Formula  Space group  Theory  Lowest optical-branch frequency at the BZ center (negative for an imaginary mode) [cm⁻¹]
CSi3  C2/m  DFT (PBEsol)  104.9
ZrAlZn  I4mm  PET-MAD-S 1.6 (machine-learned potential)  153.3